Simulation summary

MgGeO2 (Cmc21, orthorhombic) by HSE06@PBE → calculated VBM–CBM gap 2.71 eV
ordered Hf0.5Ti0.5O (R-3m, rhombohedral), under 5 GPa by PBEsol → calculated VBM–CBM gap 0.00 eV
VTaO5 (Pmm2, orthorhombic) by LDA (remark: doubtful: the gap is so narrow that the bands may be crossed or inverted) → calculated VBM–CBM gap 0.10 eV
cubic cadmium difluoride by GW (G₀W₀@LDA) → calculated VBM–CBM gap 5.61 eV [experimental value: band gap = 8.0 eV (approximate)]
Al8As7Sb (Pm), +2% biaxial strain in the (001) plane by HSE06@PBE → calculated VBM–CBM gap 1.88 eV
ordered Cd0.2Mg0.8O (Cm, monoclinic) by PBEsol → calculated VBM–CBM gap 1.87 eV
AgBiCl4, sheet, +4% uniaxial strain along a shortest lattice vector, other dimensions held by HSE06@PBE → calculated VBM–CBM gap 2.94 eV
GaSb (gallium(III) antimonide) (I-4m2, tetragonal), ε = -2.25% along [110], all other strain components zero by RPBE → calculated VBM–CBM gap 0.00 eV [experimental value: unstrained GaSb (ZnS type, F-43m): band gap = 0.7 eV (298 K)]
trirutile-type nickel tantalate by PBEsol → calculated VBM–CBM gap 0.76 eV
CuBa2Te3 (P-6, hexagonal), under 2 GPa by PBE+D3(BJ) → calculated VBM–CBM gap 0.00 eV
In2GeSiO7 (Cm), -2.25% biaxial strain in the (001) plane by HSE06@PBE → calculated VBM–CBM gap 4.30 eV
PtScMgSi (P63mc, hexagonal) by r2SCAN → calculated VBM–CBM gap 0.00 eV
MnSSe (P2/m, monoclinic) by LDA → calculated VBM–CBM gap 0.00 eV
TaBiPb2O6 (Pmm2, orthorhombic) by HSE06@PBE → calculated VBM–CBM gap 2.31 eV
SnCdTl2Te4 (I-42m, tetragonal), ε = +1.5% along [110], all other strain components zero by PBE → calculated VBM–CBM gap 0.51 eV
Al2GaAs3 (I-4m2, tetragonal), (001) in-plane biaxial strain of -2% by PBEsol → calculated VBM–CBM gap 1.16 eV
YSc2Al2N5 (Imm2) by LDA → calculated VBM–CBM gap 0.36 eV
Hf2ZrS6, 2D sheet by optB86b-vdW → calculated VBM–CBM gap 1.13 eV
ordered Sn0.5Si0.5O2 (C2, monoclinic) by SCAN → calculated VBM–CBM gap 3.57 eV
AuSb, 2D sheet by PBE → calculated VBM–CBM gap 0.00 eV
LiNO3 (lithium nitrate) (R-3c, rhombohedral), under uniaxial strain of +0.5% in the [11-20] direction by PBEsol+D3(BJ) → calculated VBM–CBM gap 3.06 eV
HgCdBeSe3 (P3m1, trigonal) by PBEsol → calculated VBM–CBM gap 0.21 eV
ordered PtS0.75Se1.25 (P3m1, trigonal), strained +1.5% in shear between [0001] and [1-100] by LDA → calculated VBM–CBM gap 0.00 eV
monoclinic zirconium(IV) oxide (P21/c, monoclinic) by HSE06@PBE → calculated VBM–CBM gap 5.54 eV [experimental value: band gap = 5.83 eV (monoclinic, direct)]
CaF2 (calcium difluoride) (Fm-3m, cubic), (001) in-plane biaxial strain of +1% by PBEsol → calculated VBM–CBM gap 7.06 eV [experimental value: unstrained CaF2 (Fm-3m): band gap = 11.6 eV]
polar orthorhombic hafnium(IV) oxide (Pca21, orthorhombic), (001) in-plane biaxial strain of +3% by HSE06 → calculated VBM–CBM gap 6.06 eV [experimental value: unstrained HfO2 (phase not stated): band gap = 5.8 eV (approximate value)]
ScTaO4 (P-4m2), at 3 GPa by r2SCAN → calculated VBM–CBM gap 3.02 eV
TiHfMgBaO6 (Pmmm, orthorhombic) by PBEsol → calculated VBM–CBM gap 2.16 eV
cadmoselite (cadmium(II) selenide) by HSE06 → calculated VBM–CBM gap 1.19 eV [experimental value: band gap = 1.7 eV (bulk)]
CaBe2As2 (P-3m1), +2% uniaxial strain along [0001], other dimensions held by PBEsol → calculated VBM–CBM gap 0.58 eV
Zr3SnS2Se6 (Pm, monoclinic) by GFN1-xTB (tight binding) (remark: doubtful: it relaxed to a cell whose proportions differ from the given one's by over 8%) → calculated VBM–CBM gap 0.00 eV
GeInSb3Te7 (P3m1, trigonal), using the GeBiSb3Te7 cell parameters by PBEsol → calculated VBM–CBM gap 0.00 eV